Calculated properties

Formula  Symmetry  Case  Theory  Result
lead tantalum tin oxide Pb3TaSn2O9  P-3m1  -  vdW-DF  average DOS within approximately ±0.4 eV of the Fermi level 0.241 states/eV per atom
Ti3Mo13  Amm2  -  SCAN+rVV10  average DOS within approximately ±0.4 eV of the Fermi level 0.624 states/eV per atom
mercury indium gallium selenide HgInGa4Se8  P-42m  -  optB86b-vdW  average DOS within approximately ±0.4 eV of the Fermi level 0.287 states/eV per atom
CoAl2SO8  Cmmm  (001)-plane biaxial strain: +1.6%  r2SCAN-L  average DOS within approximately ±0.4 eV of the Fermi level 0.158 states/eV per atom; spin polarisation near the Fermi level -68.35 %; maximum site-projected spin moment 0.669 μ_B
niobium nitride NbN  Cmcm  -  MS0  average DOS within approximately ±0.4 eV of the Fermi level 0.285 states/eV per atom
molybdenum oxide MoO2  Pa-3  -  HSE  average DOS within approximately ±0.4 eV of the Fermi level 0.132 states/eV per atom; spin polarisation near the Fermi level 99.99 %; maximum site-projected spin moment 1.931 μ_B
HfZr3Co4Pt4In4  P-43m  ↑↑↓↓ spin order  r²SCAN  average DOS within approximately ±0.4 eV of the Fermi level 0.277 states/eV per atom; maximum site-projected spin moment 1.790 μ_B
Y4GeBiSe2  Imma  ordering with Imma symmetry, 62% of pairs unlike  r²SCAN  average DOS within approximately ±0.4 eV of the Fermi level 0.267 states/eV per atom; relative energy vs. P2/m ordering 12.22 meV per atom